Task: estimate the r2SCAN+rVV10 result for a tetragonal SnF4(001)/cubic SiC2N4(100) stack.
Answer: ideal work of separation 0.52 J m-2, minimum interfacial distance 1.57 Å and dipole potential step across the interface 1.28 eV